First-principles data

crystal	system	functional	remark	result
thiophene adsorbed on bare Mo(110)	coverage 0.89 per nm², intact	r2SCAN+rVV10	at best metastable, as a reacted form is lower in r2SCAN+rVV10	sum of the net atomic Bader charges over the adsorbate -1.05 e; Δφ upon adsorption -0.65 eV
surface-bound Co(CH₃NC(CH₃)NCH₂) on cobalt (0001)	-	rev-vdW-DF2	-	Bader net charge Q_ads -0.35 e; Δφ on adsorption at 0.85 nm² per adsorbate -1.60 eV; upper end of the adsorbate's harmonic vibrational spectrum 3058 cm^-1
Ti(CH₂) on Al-terminated γ-TiAl(110)	-	rev-vdW-DF2	-	Bader net charge Q_ads -0.66 e; Δφ on adsorption at 1.37 nm² per adsorbate -0.25 eV; upper end of the adsorbate's harmonic vibrational spectrum 3027 cm^-1
CO adsorbed on hydroxylated monoclinic HfO2(-111), with 2.3 terminal OH and 2.3 bridging OH per nm²	coverage 0.76 per nm², intact	r2SCAN+rVV10	-	sum of the net atomic Bader charges over the adsorbate 0.00 e; vacuum level shift ΔE_vac due to adsorption -0.13 eV
cyclic surface species cyclo[C(CH₂CH₃)(SiI)CHCHCHCH] on the mixed nickel/silicon-terminated NiSi(111) face	-	rev-vdW-DF2	-	Bader net charge Q_ads -1.74 e; Δφ on adsorption at 1.16 nm² per adsorbate -0.42 eV; upper end of the adsorbate's harmonic vibrational spectrum 3012 cm^-1
CH on Si-terminated Mo₃Si(110)	-	rev-vdW-DF2	-	Bader net charge Q_ads -1.19 e; Δφ on adsorption at 1.35 nm² per adsorbate -0.04 eV; upper end of the adsorbate's harmonic vibrational spectrum 3043 cm^-1
CH₃F on clean Ir(111)	coverage 0.98 per nm², intact	r2SCAN+rVV10	-	sum of the net atomic Bader charges over the adsorbate -0.01 e; Δφ upon adsorption -0.60 eV
CH2C(C)C(C)CHO adsorbed on Ru(0001)	-	rev-vdW-DF2	-	Bader net charge Q_ads -1.46 e; Δφ on adsorption at 1.02 nm² per adsorbate -0.30 eV; upper end of the adsorbate's harmonic vibrational spectrum 3135 cm^-1
atomic Hf adsorbed on Hf/N-terminated HfN(100)	-	rev-vdW-DF2	the program warned about an electronic state	Bader net charge Q_ads 0.20 e; Δφ on adsorption at 1.03 nm² per adsorbate -0.03 eV; upper end of the adsorbate's harmonic vibrational spectrum 144 cm^-1
MeCN adsorbed on hydroxylated α-Al2O3(0001), with 15.3 bridging OH per nm²	coverage 0.73 per nm², intact	r2SCAN+rVV10	-	sum of the net atomic Bader charges over the adsorbate 0.00 e; vacuum level shift ΔE_vac due to adsorption -0.07 eV
CH3CCH2 adsorbed on N-terminated ε-TaN(10-11)	-	rev-vdW-DF2	-	Bader net charge Q_ads -1.18 e; Δφ on adsorption at 1.12 nm² per adsorbate -0.38 eV; upper end of the adsorbate's harmonic vibrational spectrum 2998 cm^-1
Ti(CH3)Cp2 adsorbed on Si-terminated C49-TiSi2(021) (axes a < c < b)	-	rev-vdW-DF2	some starts fell apart, so it may be short-lived	Bader net charge Q_ads -0.23 e; Δφ on adsorption at 1.9 nm² per adsorbate -1.14 eV; upper end of the adsorbate's harmonic vibrational spectrum 3157 cm^-1
Al(CH3CH(CH2)CH3)Cp adsorbed on Al-terminated RuAl(100)	-	rev-vdW-DF2	-	Bader net charge Q_ads -1.11 e; Δφ on adsorption at 1.61 nm² per adsorbate -0.04 eV; upper end of the adsorbate's harmonic vibrational spectrum 3072 cm^-1
TiCl₄* on bixbyite In₂O₃(111) fluorinated with 3.4 bridging F per nm²	coverage 0.56 per nm², intact	r2SCAN+rVV10	a bond of the surface opens	sum of the net atomic Bader charges over the adsorbate -0.09 e; vacuum level shift ΔE_vac due to adsorption 0.68 eV
NO on clean Cu(111)	coverage 1.14 per nm², intact	r2SCAN+rVV10	-	sum of the net atomic Bader charges over the adsorbate -0.57 e; Δφ upon adsorption 0.18 eV; adsorbate magnetic moment, Hirshfeld spin analysis, magnitude 0.58 Bohr magnetons
CoCp(CO)2 adsorbed on Si(100)-(2×1), with one NH2 and one H on each dimer, and every NH2 on the same side of the row	coverage 0.85 per nm², intact	r2SCAN+rVV10	-	sum of the net atomic Bader charges over the adsorbate -0.01 e; vacuum level shift ΔE_vac due to adsorption -0.49 eV